At the r2SCAN level, ScMg₂Au₆ in C2/c shows an average Bader volume per Sc atom of 10.2 Å³, an average Bader volume per Mg atom of 5.7 Å³ and an average Bader volume per Au atom of 23.2 Å³.